Simulation summary

SevenNet-l3i5 (machine-learned potential) gives Nb$_{2}$Cs$_{2}$I$_{3}$Br$_{3}$ (space group Amm2, no. 38) (-1% (001) biaxial strain) a volume of 39.8 Å³/atom.

DFT-PBE gives diamond-cubic Ge (space group Fd$\bar{3}$m, no. 227) a density of states within about 0.2 eV of the Fermi level of 0.027 states/eV per atom, a shear modulus (Hill average) of 41.46 GPa, a Young's modulus (Hill average) of 98.93 GPa, an elastic constant C11 of 94.84 GPa, an elastic constant C12 of 33.17 GPa and an elastic constant C44 of 50.55 GPa. When Ge (Fd-3m) is measured, the shear modulus is 54.5 GPa (isotropic aggregate from single-crystal elastic constants), the Young's modulus is 133 GPa (polycrystal, 298 K), the C11 is 126 GPa (cubic, single crystal), the C12 is 48.3 GPa (diamond, 300 K) and the C44 is 66.66 GPa (single crystal, 298 K).

DFT-PBE gives CdPbSeTe (space group P3m1, no. 156) a volume of 38.7 Å³/atom.

DFT-PBE gives Nb$_{3}$AsP$_{2}$ (space group Cm, no. 8) (Cm ordering, 25% unlike pairs) a volume of 16.5 Å³/atom.

DFT (LDA) gives MgZnO2 (space group P3m1) a volume of 11.5 Å³/atom.

DFT (LDA) predicts that ScGaN2 (space group P-4m2) has a volume of 12.6 Å³/atom.

DFT (LDA) predicts that full-Heusler SnTiRu$_{2}$ has a volume of 14.7 Å³/atom.

DFT-PBE gives Zr$_{2}$SrPbO$_{6}$ (space group P4/mmm, no. 123) (pressurized to 9 GPa) a lattice constant a of 4.106 Å, a lattice constant c of 8.217 Å, a density of 6.872 g/cm³, a mean distance to the nearest neighbour of 2.218 Å, a shortest distance from Zr to its first shell of neighbours of 2.046 Å and a longest distance from Zr to its first shell of neighbours of 2.063 Å.

PW91 predicts that PbSiC$_{2}$ (space group P3m1, no. 156) (-0.5% (10$\bar{1}$0) biaxial strain) has an energy relative to the unstrained cell of 0.722 meV/atom and a mean in-plane stress, positive in tension of -1.594 GPa.

MACE-MPA-0 (machine-learned potential) gives InScN$_{2}$ (space group P3m1, no. 156) an elastic constant C44 of 42.94 GPa, a Poisson's ratio (Hill average) of 0.322, a longitudinal speed of sound in a polycrystal of 5.760 km/s, a transverse speed of sound in a polycrystal of 2.953 km/s and an elastic Debye temperature of 397.2 K.

PET-MAD-S 1.6+D3(BJ) (machine-learned potential) gives WSSe (space group P$\bar{6}$m2, no. 187) (+2.4% (0001) biaxial strain) an energy relative to the unstrained cell of 18.76 meV/atom and a mean in-plane stress, positive in tension of 6.252 GPa.

DFT-PBEsol predicts that CuAgCo$_{2}$ (space group P2/m, no. 10) (+2.25% (001) biaxial strain) has a longest distance from Cu to its first shell of neighbours of 2.649 Å and a strain normal to the (001) plane of -1.486 %.

DFT-HSE06 predicts that MgCdPb2O6 (space group R3) has a calculated smallest direct gap of 1.587 eV.

PBE+D3(BJ) predicts that Ta2Pt2SSe7 (space group Pm) (+0.75% biaxial strain in the (001) plane) has a density of states within about 0.4 eV of the Fermi level of 0.360 states/eV per atom, an energy relative to the unstrained cell of 1.022 meV/atom and a mean in-plane stress, positive in tension of 1.108 GPa.

rVV10 gives PdTi2GeSi2 (space group P4mm) (at 4 GPa) a calculated band gap of 0.00 eV.

DFT-r2SCAN predicts that Ti$_{2}$ZrPb$_{3}$O$_{9}$ (space group Cmmm, no. 65) (pressurized to 5 GPa) has a hole mass (harmonic mean over directions) of 0.484 m_e.

DFT-r2SCAN predicts that B$_{3}$P$_{2}$As (space group Imm2, no. 44) has a lattice constant a of 3.263 Å, a lattice constant b of 9.788 Å, a lattice constant c of 4.617 Å, a density of 3.813 g/cm³ and a mean distance to the nearest neighbour of 1.973 Å.

DFT-PBEsol gives Al$_{2}$InGaN$_{4}$ (space group P4/mmm, no. 123) (pressurized to 4 GPa) a calculated smallest direct gap of 2.439 eV.

DFT (LDA) predicts that Bi$_{4}$AlCdSr$_{2}$ (space group I$\bar{4}$m2, no. 119) has a formation energy of -0.45 eV/atom.

AM05 predicts that Ru$_{5}$CoLu$_{2}$B$_{4}$ (space group Cmmm, no. 65) (+1% (010) biaxial strain) has a calculated band gap of 0.00 eV.

DFT-PBEsol predicts that Au10CdSn (space group C2) (-1.5% biaxial strain in the (001) plane) has a volume of 17.7 Å³/atom.

PET-MAD-S 1.6 (machine-learned potential) predicts that CsGeFI2 (space group Pm) has a bulk modulus of 7 GPa.

DFT-PBE predicts that CrPdOSe (space group Pm) has a magnetic moment of 0.00 μB/atom.

SevenNet-0 (machine-learned potential) gives Fe14CoNi (space group Cmmm) (+2% biaxial strain in the (001) plane, other dimensions held) an energy relative to the unstrained cell of 12.41 meV/atom and a mean in-plane stress, positive in tension of 8.395 GPa.